{"compound": "a-InGaZnO4 at a low density of 5.24 g/cm³", "system": "O atom (bonded to 1 In, 1 Ga and 1 Zn at 1.82 to 2.11 Å), melt-quench model no. 6, without defects", "method": "DFT (r2SCAN)", "remark": "such values missed their lab check; a learned potential made the glass", "¹⁷O NMR quadrupolar coupling parameter C_Q [MHz]": 3.24, "asymmetry parameter η of the electric field gradient tensor": 0.62}